Simulation summary

| Formula | Symmetry | Case | Functional | Remark | Result |
|---|---|---|---|---|---|
| rhombohedral PdFe(11-20) slab | R-3m, rhombohedral | 9.5 Å thick film | PBE | - | density of states within about 0.2 eV of the Fermi level 0.902 states/eV per atom; spin polarisation near the Fermi level -64.68 %; largest spin moment on one atom 3.001 μB |
| Cd4HgS5 | R3m | (11-20) surface, 6.2 Å film | r2SCAN | - | ionization energy 6.00 eV |
| monoclinic Mg4ZnCdO6 | Pm, monoclinic | neutral oxygen vacancy (next to 5 Mg and 1 Zn), simulation box of 24 atoms | r²SCAN+D4 | - | theoretical widest gap near the Fermi level 1.973 eV; theoretical gap between filled and empty levels 1.973 eV |
| InSb (indium antimonide) | - | (110) slab, ca. 9 Å thick | HSE06@PBE | - | theoretical smallest direct gap 1.151 eV |
| ilmenite-type ZnSnO3 | R-3 | neutral O interstitial, 40-atom cell, from the pure elements | PBE | - | formation energy 2.15 eV |
| fcc ruthenium(001) slab | - | 3.8 Å thick film | PBE | - | density of states within about 0.2 eV of the Fermi level 1.908 states/eV per atom |
| rhombohedral ZnHgSSe | R3m, rhombohedral | - | PBEsol | - | theoretical gap between filled and empty levels 0.171 eV |
| Ga3AlP3Sb | Pmm2 | - | PBEsol | doubtful | electron effective mass 0.17 electron masses |